atomic N adsorbed on Rh(111) precovered with 9.9 CO per nm², 1.01 nm² cell by rev-vdW-DF2 (remark: this method missed its lab check on clean surfaces) => formation energy (against NH3(g) and H2(g)) 1.08 eV, change in adsorption energy from the clean surface (positive if weaker) 0.73 eV
CHNH₂ adsorbed on the Al/Cu-terminated (001) surface of η2-CuAl, indexed with b < c < a by optB88-vdW//rev-vdW-DF2 (remark: the same calculation in rev-vdW-DF2 missed its lab check) => formation energy (against CH4(g), NH3(g) and H2(g)) 0.73 eV
missing O atom near the interface of an Al₂O₃ film on Si(001), 5.3 Å into the amorphous Al2O3 from interface 2, the lower (001) face of Si against Al2O3, at a site bonded to 3 Al, Fermi level at the VBM of Si, against O2 molecules by r²SCAN (remark: one site in one model; includes a wider rearrangement of the stack; not converged with the cell's size; a lower structure may be missing; not checked against measurements) => formation energy (charge +2) 5.59 eV
CH₂ adsorbed on Ir(111) precovered with hexafluoroacetylacetonate at 1.9 per nm², 1.61 nm² cell, hfac: hexafluoroacetylacetonate by optB88-vdW//rev-vdW-DF2 (remark: the same calculation in rev-vdW-DF2 missed its lab check on clean surfaces) => formation energy (against CH4(g) and H2(g)) 0.66 eV
V_O defect in amorphous In-Ge oxide, In/Ge = 5/1, site-averaged, EF at the CBM, relative to ½O₂ by HSE06 (relaxed in HSE06) (remark: a learned potential made the glass; not checked against measurements; some of its traps are shallow in r2SCAN, and may ionise in a larger cell; at some sites another trap is over 1 eV lower) => formation energy (charge 0) 3.03 eV
HCO adsorbed on Ru(0001) precovered with hexafluoroacetylacetonate at 1.3 per nm², 1.59 nm² cell, hfac: hexafluoroacetylacetonate by r²SCAN+rVV10//rev-vdW-DF2 (remark: the same calculation in rev-vdW-DF2 missed its lab check on clean surfaces) => formation energy (against CH4(g), H2O(g) and H2(g)) 1.23 eV
Al(CH3)2Cp adsorbed on Al-terminated NiAl(100) by r²SCAN+rVV10//rev-vdW-DF2 (remark: the same calculation in rev-vdW-DF2 missed its lab check; an adsorbate's ring lies on the surface, and has nearly left its metal) => formation energy (against Al(CH3)2Cp(g)) -2.79 eV, formation energy (against Al(s), CH4(g) and H2(g)) 5.10 eV
interstitial hydrogen near the interface between amorphous Al₂O₃ and monolayer MoS₂, 0.3 Å into the monolayer MoS2 from interface 2, bonded to 1 O at charge +1, bonded to 1 S at charge -1, Fermi level at the VBM of monolayer MoS2, against H2 molecules by HSE06+D3(BJ) (remark: one site in one model; includes a wider rearrangement of the stack; its depth differs with its charge; not checked against measurements) => formation energy (charge +1) -3.83 eV